Calculated properties

RS-DDH run on Rb2Zn3O4 (C2/c, #15), neutral vacancy on the oxygen sublattice (site 1 of 2), 36-atom cell finished: calculated widest gap near the Fermi level = 3.527 eV, calculated gap between filled and empty levels = 3.527 eV
LAK run on Cd15BiSe16 (I-43m, #217) finished: calculated widest gap near the Fermi level = 1.503 eV, calculated gap between filled and empty levels = 0.000 eV
HSE06 run on InGaAl4Sb6 (P1, #1), tin replacing aluminum (site 3 of 4), 1 in 8 finished: calculated widest gap near the Fermi level = 0.491 eV, calculated gap between filled and empty levels = 0.000 eV
r2SCAN run on GaPSe4 (P-42c, #112), arsenic replacing selenium, 1 in 32 finished: calculated widest gap near the Fermi level = 0.998 eV, calculated gap between filled and empty levels = 0.511 eV
AM05+U run on Ba3FeO4 (R-3c), Ga substituting for Fe, 1 in 4 finished: calculated widest gap near the Fermi level = 1.768 eV, calculated gap between filled and empty levels = 0.000 eV
AM05 run on AgNiSO4F (P-1, #2), neutral vacancy on the fluorine sublattice, 32-atom cell finished: calculated widest gap near the Fermi level = 0.286 eV, calculated gap between filled and empty levels = 0.000 eV
PBEsol run on Ge6SSeTe4 (Pm, #6), copper replacing germanium (next to 1 S and 5 Te), 1 in 24 finished: calculated widest gap near the Fermi level = 0.265 eV, calculated gap between filled and empty levels = 0.000 eV
DD-RSH-CAM run on AuO (I41/a, #88), nitrogen replacing oxygen, 1 in 16 finished: calculated widest gap near the Fermi level = 1.436 eV, calculated gap between filled and empty levels = 1.436 eV, net spin moment of the cell = 1 μB, largest spin moment on one atom = 0.642 μB